substitutional La on the Ti site in the TiN(001)/m-HfO2(010)/TiN(001) MIM stack, O-rich by 7.5 per nm², in the interfacial atomic layer of the electrode at interface 1, 5 N and 1 O nearest neighbours, areal density 9.4×10¹³ cm⁻² by DFT-PBEsol (remark: one site in one model; only its sign was checked against measurements) -> change in n-type Schottky barrier height, ΔSBH_n (positive with rising EWF) -0.02 eV
Rh(100) slab, initially bare, with Cl surface coverage of 7.0 atoms per square nanometre, A = 1.15 nm² per surface cell by r²SCAN+rVV10 (remark: its electronic state is in doubt; r2SCAN+rVV10's magnetism here may be an artefact) -> Q_Bader (mean) of added Cl bound to 4 Rh -0.43 e, mean Cl-Rh bond distance for added Cl coordinated to 4 Rh 2.510 Å
pristine (010) surface of β-Ga2O3, ordered monolayer of the phosphonic acid C8H19O3P (R-PO(OH)2 → RPO3H* + H*, R = octyl, H* on a surface anion), coverage 2.91 molecules nm⁻², 2 per surface cell by rev-vdW-DF2 (remark: not checked against measurements; the uncoated surface has a lower, rebuilt form; protons moved, so the layer isn't quite the equation's product; includes a rearrangement of the surface) -> average reaction energy per adsorbate (uncoated surface and gas as reference, negative = favourable) -4.30 eV, area-normalised energy of reaction between the uncoated substrate and the vapour (negative when exothermic) -12.5 eV/nm²
surface reaction N2H4(ads) + F(ads) → NH2NH(ads) + HF(ads) on Ru(0001) bearing 11.8 preadsorbed F per nm², lateral cell area: 1.02 nm² by harmonic transition-state theory on RPBE//rev-vdW-DF2 (remark: an adsorbed state may be short-lived) -> log10 of the site-normalized backward rate constant in s⁻¹ at unit coverages, 300 °C 3.1
wurtzite Ga0.67Sc0.33N(0001) film sandwiched between Al-terminated IrAl(001) electrodes under short-circuit conditions, 8-cation-plane film, minority cations ordered in zigzag chains, CsCl-prototype IrAl strained to the film's in-plane lattice, idealized abrupt single-domain geometry, layer index increasing along P by r²SCAN+rVV10 (remark: not checked against measurements) -> cation ⟨q_Bader⟩ in cation layer 1 1.67 e, cation ⟨q_Bader⟩ in cation layer 2 1.69 e, cation ⟨q_Bader⟩ in cation layer 3 1.69 e, cation ⟨q_Bader⟩ in cation layer 4 1.70 e, cation ⟨q_Bader⟩ in cation layer 5 1.70 e, cation ⟨q_Bader⟩ in cation layer 6 1.69 e
gas-phase dissociative electron attachment e⁻ + Mg(iPr)2 → Mg(iPr) + iPr⁻ by r²SCAN-D4//ωB97X-D3(BJ) (remark: not checked against measurements) -> 0 K thermochemical threshold energy 2.14 eV
amorphous phase of In-Ga-Zn-O with 1:3:2 cation stoichiometry, Ga atom (bonded to 4 O; 3.66 Å from the defect) at an O vacancy (charge 0; the missing O was bonded to 3 Ga; nearest metals Ga at 1.6 Å, Ga at 2.5 Å, Zn at 2.6 Å, Ga at 2.6 Å and Ga at 3.3 Å) by LAK on r²SCAN geometries (remark: such values missed their lab check; a learned potential made the glass) -> C_Q (e²qQ/h) of ⁷¹Ga 9.2 MHz
HCO* → CH* + O* on C-precovered, Si-terminated Mo3Si(110) (11.1 C/nm²), lateral cell area: 1.35 nm² by r²SCAN+rVV10//rev-vdW-DF2 (remark: the same calculation in rev-vdW-DF2 missed its lab check on clean surfaces' barriers; the surface itself rearranges; the layer rearranges into a lower form than its reference; the layer has a lower arrangement that the search missed; counts from the reactant's rearranged layer; may include a further rebuilding of the surface) -> forward barrier Ea,fwd, referenced to the adsorbed reactant 1.05 eV
hafnium silicate (HfSiO4) (space group I41/amd), Ti-on-Hf substitution (TiHf), q = -1, S = 1/2, near-D2d symmetry by hybrid DFT (HSE06) -> total hafnium spin population 0.00 electrons, total oxygen spin population 0.07 electrons, total silicon spin population 0.01 electrons, total titanium spin population 0.92 electrons
adsorbate-free Ir(111), band of the skeletal bend at N bonded to two C, Hf and Ir (mixed with the skeletal bend at Hf bonded to three Ir and three N; the lower in wavenumber of 2 such; 2 modes per cell) at the reacting site after the step Hf(NMe2)4 → Hf(NMe2)3* + NMe2*, A_cell = 1.0 nm² by r²SCAN+rVV10 (remark: such values missed their lab check in r2SCAN+rVV10; the product may have lower forms) -> lower end of the band's harmonic frequency range 439 cm-1, maximum harmonic wavenumber among the band's modes 454 cm-1
orthorhombic Hf0.5Zr0.5O2(100)/amorphous SiO2 stack, Si atom (bonded to 4 O at 1.59 to 1.82 Å; 2.9 Å from the defect's centre; 6.1 Å into the amorphous SiO2 from the other interface) at an O vacancy (charge +2; 4.6 Å into the amorphous SiO2 from the interface) in a stack by r²SCAN ΔSCF on HSE06 geometries (remark: atoms' shifts narrowly missed their lab check; one small model of the interface; the alloy is an ordered stand-in; atoms move off their sites; the frozen core made Si's shifts 12% too large in test molecules; not converged with the cell's size) -> Si 2p binding energy shift with respect to the same atom without the defect 1.47 eV
wurtzite aluminum nitride, Al monovacancy complexed with a Si-on-Al substitution (VAl–SiAl), charge 0, spin 1, about C1 symmetry, nucleus: Si with 4 N at 1.69 to 1.80 Å, part of the defect, 5.01 Å from the atom with the most spin by hybrid DFT (HSE06) (remark: the isotropic part lacks core polarization) -> weakest principal silicon-29 hyperfine coupling 0.29 MHz, ²⁹Si hyperfine parameter A2 (principal values ordered by magnitude) 0.84 MHz, largest-magnitude principal value of the ²⁹Si hyperfine tensor 0.93 MHz